{"formula": "Rh(CH3C(O)CHC(CH2)O)(acac)2 adsorbed on Rh(111)", "case": "acac: acetylacetonate", "xc": "rev-vdW-DF2", "net Bader charge on the adsorbate [e]": -1.34, "work function change on adsorption (one adsorbate per 1.57 nm²) [eV]": -1.23, "highest harmonic wavenumber of the adsorbate [cm-1]": 3082}
{"formula": "PH3 adsorbed on Ge(100)-(2×1), with one H on each dimer atom", "case": "coverage 0.78 per nm², intact", "xc": "r2SCAN+rVV10", "net Bader charge on the adsorbate [e]": 0.00, "vacuum level shift on adsorption [eV]": -0.12}
{"formula": "ZrCp(NMe2)3 adsorbed on fluorinated wurtzite ZnO(10-10), with 11.9 F per nm²", "case": "intact molecule, surface coverage 0.50 nm^-2", "xc": "r2SCAN+rVV10", "remark": "the surface is metastable, as it has a lower form; a bond of the surface opens", "net Bader charge on the adsorbate [e]": 0.41, "vacuum level shift on adsorption [eV]": -1.41}
{"formula": "SiMe3(OMe) adsorbed on bare RuAl(110)", "case": "coverage 1.00 per nm², intact", "xc": "r2SCAN+rVV10", "remark": "at best metastable, as a reacted form is lower in r2SCAN+rVV10", "net Bader charge on the adsorbate [e]": -0.02, "work function change on adsorption [eV]": -1.22}